With r2SCAN+rVV10, we obtain for an m-HfO<sub>2</sub> (010) slab in vacuum (P21/c, 6 cation layers) (surface substitution 3 O → 2 N, coverage 1 per 26 Å² on each side) (remark: not checked against measurements) a Δd_1,2/d<sub>bulk</sub> (cation layers counted from the surface, average of both surfaces) of -5.7 %, a Δd_2,3/d<sub>bulk</sub> (cation layers counted from the surface, average of both surfaces) of 0.5 % and a Δd_3,4/d<sub>bulk</sub> (cation layers counted from the surface, average of both surfaces) of 0.0 %.